Computed values

Crystal & Space group & Theory & Result \\
\hline
Mg₃SSeTe & No. 156 & DFT-PBE & volume 27.8 Å³/atom \\
TaMoN₂ & No. 187 & DFT-PBE & density of states within about 0.2 eV of the Fermi level 0.468 states/eV per atom; mean Fermi velocity 4.631 10⁵ m/s \\